First-principles data

r2SCAN+rVV10 run on hexagonal MoSe2 (0001) on top of rhombohedral Ba3As2O8 (0001) finished: separation work = 0.324 J m-2, minimum distance across the interface d_min = 3.60 angstrom, interface dipole = 0.359 eV
r2SCAN+rVV10 run on body-centered cubic W (100) on top of cubic NaF (100), lattice match 2 (remark: this method failed a lab check: work of separation) finished: separation work = 0.583 J m-2
r2SCAN+rVV10 run on body-centered cubic W (110) on top of cubic MgS (100) (remark: this method failed a lab check: work of separation) finished: separation work = 1.30 J m-2
r2SCAN+rVV10 run on hexagonal close-packed Os (0001) on top of monoclinic TaSb2 (001), lattice match 4 finished: separation work = 4.11 J m-2, minimum distance across the interface d_min = 2.51 angstrom, Φ(Os) − Φ(TaSb2) = 1.75 eV
r2SCAN+rVV10 run on F-43m ZnSe(110) on Cc BiScO3(010) finished: separation work = 0.627 J m-2, minimum distance across the interface d_min = 1.91 angstrom, interface dipole = 0.929 eV
r2SCAN+rVV10 run on orthorhombic GeF2 (100) on top of rhombohedral KBrO3 (11-20) finished: separation work = 0.163 J m-2, minimum distance across the interface d_min = 2.75 angstrom, interface dipole = 0.365 eV
r2SCAN+rVV10 run on Fm-3m NaF(100) on P-1 HfZrO4(001) [baddeleyite (001)], fit 2 finished: separation work = 0.768 J m-2, minimum distance across the interface d_min = 2.03 angstrom, interface dipole = -2.05 eV
r2SCAN+rVV10 run on cubic KBr (100) on top of tetragonal Ca4Sb2O (001), lattice match 2 finished: separation work = 0.245 J m-2, minimum distance across the interface d_min = 3.10 angstrom, interface dipole = -0.725 eV